Simulation summary

C5H7NO5S (P21/c) was studied in r2SCAN+rVV10 shifted to the HSE06 gap, where its refractive index at 589 nm (at 24° from a) equals 1.59, its refractive index at 589 nm (along b) equals 1.65 and its refractive index at 589 nm (at 30° from c) equals 1.66.

SrIrAs (I41md, no. 109) was studied in r2SCAN, where its plasma frequency equals 2.48 eV, its rms Fermi velocity equals 3.19 ×10⁵ m/s, its resistivity times mean free path equals 31.0 ×10⁻¹⁶ Ω m², its lowest plasma frequency equals 2.40 eV, its highest plasma frequency equals 2.52 eV and its resistivity times mean free path along best axis equals 25.9 ×10⁻¹⁶ Ω m².

Sr6SbAs2P (P21/c, no. 14) was studied in r2SCAN+rVV10, where its theoretical band gap equals 1.26 eV.

CoMn5Se12 (C2/m, no. 12) was studied in r2SCAN+rVV10, where its mean Bader charge (Co) equals 0.60 e, its mean Bader charge (Mn) equals 1.14 e and its mean Bader charge (Se) equals -0.52 e.